According to ωB97M-V/SMD//B3LYP-D4, the aqueous cleavage of the Ga-O bond of Ga(OH)2(H2O)-OSn(OH)3 (a cluster model of an oxide of In, Ga, Zn or Sn, such as IGZO or ITO) by H2O2 (keeping its O-O bond) (3 further explicit waters, etchant at 1 mol/L, a path on which the metal first binds the new group) (remark: this method missed its lab check; includes the metal's uptake of water; the metal may hold too few waters; forms with a further bridge, which can be much lower, were left out) has a Gibbs energy of the reactant complex relative to the separated reactants (25 °C) of -50.6 kJ/mol, a Gibbs energy of the first transition state relative to the separated reactants (Ga-O forms and H transfer, 25 °C) of -20.6 kJ/mol, a Gibbs energy of the intermediate relative to the separated reactants (with the bond whole and a new group other than water on the metal, 25 °C) of -59.7 kJ/mol, a Gibbs energy of the second transition state relative to the separated reactants (Ga-O breaks, 25 °C) of -0.5 kJ/mol and a Gibbs energy of the product complex relative to the separated reactants (25 °C) of -23.9 kJ/mol.
At the r²SCAN+rVV10 level, initially bare Ge(100), with buckled dimers (p(2×2)), after adsorbing 6.3 O per nm² (1.28 nm² cell) (remark: a rebuilt layer, which a real surface needn't reach; this method missed its lab check on level shifts) shows a shift of the vacuum level from the unmodified surface (against the potential deep in the slab) of 0.44 eV.